Computed values

Q: What does DFT (r2SCAN) give for the (100) surface of NbPt2 in Immm (4.2 Å film)?
A: The mean distance to the closest neighbouring atom is 2.666 angstrom, the distance between the top and bottom atomic planes of the slab is 2.710 angstrom and the minimum interatomic distance is 2.472 angstrom.